Calculated properties

Crystal; Case; Method; Remark; I_IR per cell (in-plane, x + y) [km/mol]
hydroxylated α-cristobalite SiO2(101) (single silanols, 4.9 OH/nm²); "band of the Si-O stretch of O bonded to Hf and Si (mixed with the Hf-O stretch of O bonded to Hf and Si; one mode per cell) at the reacting site after the step O-HfCl3* + MeOH → O-HfCl2(OMe)* + HCl (earlier: HfCl4 binds at O-H and loses Cl as HCl), 1.6 nm² cell"; DFT-PBEsol; "not checked against measurements; the product may have lower forms; rough, from few k-points"; 430